Calculated properties

* KVBrCl5 (space group Imm2, no. 44): PBEsol frequency of the highest optical mode at Γ in the computed cell 361.6 cm^-1
* SrSnO3 (space group Cmcm, no. 63): PBEsol frequency of the highest optical mode at Γ in the computed cell 654.2 cm^-1
* PbBrCl (space group P21/m): r2SCAN+rVV10 frequency of the highest optical mode at Γ in the computed cell 184.1 cm^-1
* TaRh (space group P4/mmm, no. 123): PET-OMat-S (machine-learned potential) frequency of the highest optical mode at Γ in the computed cell 204.6 cm^-1
* LiCu3 (space group R-3m, no. 166): PET-OMat-S (machine-learned potential) frequency of the highest optical mode at Γ in the computed cell 416.1 cm^-1
* Ca2Mg2AsSe2Cl (space group Imm2, no. 44): PBEsol+D3 frequency of the highest optical mode at Γ in the computed cell 278.8 cm^-1, mixing energy relative to Ca4AsSe2Cl and Mg4AsSe2Cl in the I4/mmm structure 26.98 meV/atom
* CsKAuP (space group P21/m): r2SCAN+D3(BJ)-ATM frequency of the highest optical mode at Γ in the computed cell 312.4 cm^-1
* MgSn2BiAs (space group Cmc2_1, no. 36): MACE-MPA-0 (machine-learned potential) frequency of the highest optical mode at Γ in the computed cell 208.9 cm^-1
* NiCu2 (space group Cmcm, no. 63): PBEsol frequency of the highest optical mode at Γ in the computed cell 282.8 cm^-1
* HfZrO4 (space group Pmn21): r2SCAN frequency of the highest optical mode at Γ in the computed cell 698.5 cm^-1, mixing energy relative to HfO2 and ZrO2 in the Pnma structure 0.415 meV/atom
* ordered SrSe0.5Te0.5 (space group R-3m, no. 166): r2SCAN frequency of the highest optical mode at Γ in the computed cell 157.2 cm^-1
* Nb5Co (space group P4/mmm, no. 123): PET-OMat-S (machine-learned potential) frequency of the highest optical mode at Γ in the computed cell 232.3 cm^-1
* Ag2InSn3 (space group Fmm2, no. 42): PBEsol (remark: doubtful: the k-mesh, or the interpolation on it, may be too coarse) frequency of the highest optical mode at Γ in the computed cell 160.8 cm^-1
* Mg2Zn2Se3S (space group C2, no. 5): r2SCAN frequency of the highest optical mode at Γ in the computed cell 329.3 cm^-1, mixing energy relative to MgZnSe2 and MgZnS2 in the I-42d structure 4.078 meV/atom
* FeF4 (space group Cmmm, no. 65), -0.75% uniaxial strain along [100]: rVV10 (remark: not the ground state) frequency of the highest optical mode at Γ in the computed cell 749.6 cm^-1, maximum atom-resolved spin moment 3.012 μ_B, strain energy per atom 0.124 meV/atom, σ_uniaxial (tensile > 0) -0.080 GPa
* LaAlOTe2 (space group Pca21): PBEsol frequency of the highest optical mode at Γ in the computed cell 472.0 cm^-1, hole effective mass (harmonic mean over directions) 0.392 mₑ